Calculations on a C atom (bonded to 3 H and C) of intact adsorbed BuNH2 on dried amorphous SiO2, with strained, exposed Si and 1.4 free OH per nm² (coverage 0.69 per nm²) with HSE06 ΔSCF on r2SCAN+rVV10 geometries (remark: its lab check passed, but had no case like this; one small patch, and a learned potential made the glass; the surface is metastable, as it has a lower form) yield a binding energy E_b of the carbon 1s level with respect to the vacuum level of the surface without adsorbates (calibrated to one measured line) of 290.41 eV.